DFT results

monoclinic Al2In4As3Sb3 [C2]
functional: DFT (r2SCAN)
heat of formation: -0.34 eV atom⁻¹

cubic CsGeI3 [Pm-3m]
functional: DFT-PBEsol
heat of formation: -1.01 eV atom⁻¹

Ca3MnNiO6 [R-3c]
functional: PBE+U
heat of formation: -2.60 eV atom⁻¹

orthorhombic Mn4O5 [Cmcm]
functional: DFT-PBE
remark: not the ground state
heat of formation: -1.44 eV atom⁻¹

tetragonal InAgKCsCl6 [P42/mmc]
functional: DFT-PBEsol
heat of formation: -1.38 eV atom⁻¹

rhombohedral VZrC2 [R-3m]
functional: RPBE
remark: doubtful: it includes the strain energy of another functional's geometry
heat of formation: -0.61 eV atom⁻¹

ThMoB4 [Cmmm]
functional: SevenNet-0 (machine-learned potential)
heat of formation: -0.64 eV atom⁻¹

trigonal TaMoS2Se2 [P3m1]
functional: PBE+D3(BJ)
heat of formation: -0.91 eV atom⁻¹